With DFT (PBE), we obtain for a (001) film of CoPt (about 9 Å thick ({10-10} on the underlying hexagonal axes), with Si for the outermost Pt) an average DOS within approximately ±0.2 eV of the Fermi level of 1.092 states/eV per atom, a DOS spin polarization near E_F of -40.24 % and a largest local spin magnetic moment μ_spin of 1.186 Bohr magnetons. With DFT (PBEsol), we obtain for the (110) surface of FeMoPt2 in P4/mmm (film thickness 3.8 Å) (remark: doubtful) a DOS spin polarization near E_F of -23.26 %. With DFT (PBE), we obtain for the (11-20) surface of α-magnesium bismuthide (film thickness 4.7 Å) a γ_surf of 0.38 J/m2. With DFT (PBE), we obtain for a neutral Ge vacancy (next to 4 Ge) in Ge2Sn in P-3m1 (24-atom cell, Sn-rich) a defect formation enthalpy ΔH_f of 2.02 eV. With HSE06@PBE, we obtain for GeSiN2O in P21 a calculated VBM–CBM gap of 5.36 eV. With DFT (PBE), we obtain for the (100) surface of Ag3KSe2 in C2/m (film thickness 22.6 Å) an electron work function of 4.11 eV. With DFT (PBEsol), we obtain for the (001) surface of anatase hafnium oxide in I4_1/amd (film thickness 7.8 Å) a mean nearest-neighbor separation of 2.049 Å, a film thickness (nucleus to nucleus) of 6.210 Å and a minimum atomic pair distance r_min of 2.042 Å. Calculations on Ag incorporated on the Mg sublattice (Ag_Mg) (10-fold site) in BiGaMg4 in R-3m (1-in-16 replacement) with PET-OMat-S (machine-learned potential) yield a ΔE_sub of 0.07 eV.